First-principles data

At the PBE+D3(BJ) level, Nb2WMoSe8 [Imm2] shows an a of 3.349 Å, a length of lattice vector b of 25.25 Å, a cell length c of 5.801 Å, a crystallographic density Dx of 7.427 g/cc, an average nearest-neighbor distance ⟨dNN⟩ of 2.561 Å and a minimum distance from Nb to its nearest neighbors of 2.580 Å.

At the DFT-PBEsol level, ordered NiGe0.5Si0.5 [P21/m] shows an a of 5.238 Å, a length of lattice vector b of 3.372 Å, a cell length c of 11.28 Å, a crystallographic density Dx of 7.274 g/cc, an average nearest-neighbor distance ⟨dNN⟩ of 2.292 Å and a ∠(a, c) of the conventional cell of 90.08 deg.

According to MACE-MPA-0 (machine-learned potential), 4H hexagonal elemental silver (+1.5% uniaxial strain along [1-100]) has a lowest Γ-point phonon frequency excluding acoustic modes (imaginary reported as negative) of 44.95 cm^-1.

At the DFT-PBEsol level, Pt4Ni4GeSi7 [Pm] (-3.6% biaxial strain in the (001) plane) shows an electronic DOS in a window of about ±0.4 eV centered on the Fermi energy of 0.305 states/eV per atom, an energy difference ΔE with respect to the unstrained lattice of 39.67 meV per atom and a mean in-plane normal stress in the tension-positive convention of -13.32 GPa.